{"compound": "tetragonal MoZr2Hg", "space_group": "P4/mmm, #123", "method": "PBEsol", "D(E) averaged from about 0.2 eV below to about 0.2 eV above E_F [states/eV per atom]": 0.787, "mean carrier speed at the Fermi energy [10⁵ m/s]": 3.824}
{"compound": "tetragonal Ni4Fe3Co", "space_group": "P4/mmm, #123", "method": "EAM (force field)", "second-order elastic constant C44 [GPa]": 106.5, "isotropic Poisson ratio (VRH)": 0.325, "longitudinal sound speed in the polycrystalline material [km/s]": 5.172, "transverse sound velocity v_t of the polycrystalline aggregate [km/s]": 2.636, "Θ_D (elastic) [K]": 392.6}
{"compound": "trigonal WVSi2C4", "space_group": "P3m1, #156", "method": "r²SCAN", "D(E) averaged from about 0.2 eV below to about 0.2 eV above E_F [states/eV per atom]": 0.304}
{"compound": "rhombohedral FeBi2ScO6", "space_group": "R-3, #148", "system": "on the lattice of TiBi2FeO6", "method": "vdW-DF-C09", "net magnetization [Bohr magnetons per atom]": 0.48}
{"compound": "monoclinic ordered Sr2CaSn0.5Ge0.5Se4", "space_group": "C2/m, #12", "system": "+1.2% shear strain between [001] and [010]", "method": "HSE06", "calculated band gap E_g [eV]": 2.29}
{"compound": "chalcopyrite copper gallium ditelluride", "method": "LDA", "calculated band gap E_g [eV]": 0.20, "experimental value": "band gap 1.23 eV (chalcopyrite)"}
{"compound": "orthorhombic Sn2Si4C3Ge3", "space_group": "Pmm2, #25", "system": "+2% biaxial strain in the (010) plane", "method": "LDA", "D(E) averaged from about 0.4 eV below to about 0.4 eV above E_F [states/eV per atom]": 0.045}
{"compound": "tetragonal Co2PtSc", "space_group": "P4/mmm, #123", "system": "spins 90° spiral", "method": "PBEsol", "D(E) averaged from about 0.4 eV below to about 0.4 eV above E_F [states/eV per atom]": 1.306, "maximum local spin moment [μ_B]": 1.202, "total energy relative to the calculation initialised with parallel magnetic moments [meV per Co atom]": 25.91}
{"compound": "rhombohedral BiAu2AgCa4", "space_group": "R-3m, #166", "method": "r2SCAN+SOC", "D(E) averaged from about 0.2 eV below to about 0.2 eV above E_F [states/eV per atom]": 0.390}
{"compound": "Ba2PdNiSb2", "space_group": "P-6m2", "method": "r²SCAN", "bulk elastic modulus [GPa]": 55}
{"compound": "CdSnSeTe", "system": "sheet, -1% biaxial strain in its plane", "method": "LDA", "D(E) averaged from about 0.2 eV below to about 0.2 eV above E_F [states/eV per atom]": 0.257, "total energy per atom referenced to zero strain [meV per atom]": 1.160, "average in-plane stress (tensile positive) [N/m]": -0.295}
{"compound": "monoclinic AgPd5", "space_group": "C2/m, #12", "method": "r²SCAN", "minimum distance from Pd to its nearest neighbors [Å]": 2.760, "longest Pd–neighbour distance in the first coordination sphere [Å]": 2.814}
{"compound": "tetragonal Ru4MoHf5", "space_group": "P4/mmm, #123", "method": "r²SCAN", "bulk elastic modulus [GPa]": 199}
{"compound": "tetragonal VZn2Se4", "space_group": "I-4, #82", "system": "+2.4% biaxial strain in the (001) plane", "method": "PBEsol", "net magnetization [Bohr magnetons per atom]": 0.14}
{"compound": "tetragonal GaHg2NaS4", "space_group": "I-42m, #121", "method": "DD-r2SCANH", "calculated band gap E_g [eV]": 1.90}
{"compound": "orthorhombic Li2Au", "space_group": "Pnma, #62", "method": "MS-PBEl", "D(E) averaged from about 0.4 eV below to about 0.4 eV above E_F [states/eV per atom]": 0.302, "ΔE (vs. Immm phase) [meV per atom]": 20.21}
{"compound": "monoclinic Zn2Cu2AgAu2", "space_group": "C2/m, #12", "method": "LDA", "D(E) averaged from about 0.2 eV below to about 0.2 eV above E_F [states/eV per atom]": 0.278}
{"compound": "monoclinic C2H2Cl4", "space_group": "P2_1/c, #14", "system": "at 1 GPa", "method": "SevenNet-l3i5+D3(BJ) (machine-learned potential)", "cell volume per atom [A^3/atom]": 16.3}
{"compound": "cubic YLiCs2I6", "space_group": "Fm-3m, #225", "system": "+1% uniaxial strain along [110]", "method": "HSE06", "calculated band gap E_g [eV]": 4.05}
{"compound": "trigonal sodium hexafluorohafnate(IV) (Na2HfF6)", "space_group": "P-31m, #162", "method": "PBEsol", "static dielectric constant ε_0": 5.8}
{"compound": "orthorhombic Pt3Mo", "space_group": "Pmmm, #47", "method": "MEAM (force field)", "Θ_D (elastic) [K]": 259.4}
{"compound": "rhombohedral La2OSeF2", "space_group": "R-3m, #166", "method": "PBEsol", "CBM effective mass [m0]": 1.40}
{"compound": "orthorhombic FeV15", "space_group": "Cmmm, #65", "method": "r²SCAN", "lattice constant a [Å]": 5.926, "unit-cell edge length b [Å]": 8.357, "cell parameter along the c axis [Å]": 8.410, "calculated density [g/cm³]": 6.538, "average nearest-neighbor distance [Å]": 2.543, "minimum distance from V to its nearest neighbors [Å]": 2.510}
{"compound": "tetragonal Ga2CuAsSe2", "space_group": "I-4m2, #119", "method": "PET-MAD-S 1.6 (machine-learned potential)", "remark": "without LO-TO splitting", "top zone-centre optical mode [cm⁻¹]": 263}
{"compound": "SnPt2STe4Se", "space_group": "Cm", "method": "r2SCAN+D3(BJ)", "lattice constant a [Å]": 20.34, "unit-cell edge length b [Å]": 3.943, "cell parameter along the c axis [Å]": 5.785, "calculated density [g/cm³]": 8.091, "average nearest-neighbor distance [Å]": 2.594, "lattice angle β of the conventional cell [°]": 90.49}
{"compound": "orthorhombic indium monobromide (InBr)", "space_group": "Cmcm, #63", "system": "-4.5% biaxial strain in the (010) plane, other dimensions held", "method": "LDA", "lowest ω_opt(Γ) (< 0 if imaginary) [cm⁻¹]": 28.64}
{"compound": "orthorhombic InZr2", "space_group": "Cmcm, #63", "method": "HSE06", "calculated band gap E_g [eV]": 0.00}
{"compound": "ZnWO4", "space_group": "P2/c", "method": "WC", "calculated band gap E_g [eV]": 2.93}
{"compound": "orthorhombic AlTi2", "space_group": "Cmcm, #63", "method": "WC", "cell volume per atom [A^3/atom]": 16.2}
{"compound": "monoclinic sulfuric anhydride (SO3)", "space_group": "P2_1/c, #14", "system": "+6.75% shear strain between [001] and [010]", "method": "HSE06+D3(BJ)", "threshold energy for strong absorption (10 per micrometer) [eV]": 8.468, "reflectivity at 589 nm [%]": 5.796, "n(589 nm)": 1.634, "k at 589 nm": 0.000, "n(193 nm)": 1.802, "k at 193 nm": 0.000}
{"compound": "trigonal In5SbTe9", "space_group": "P31m, #157", "method": "SCAN+rVV10", "cell volume per atom [A^3/atom]": 31.9}
{"compound": "trigonal Mo5Ti", "space_group": "P-3m1, #164", "method": "PET-OMAD-S (machine-learned potential)", "formation energy per atom [eV atom⁻¹]": -0.10}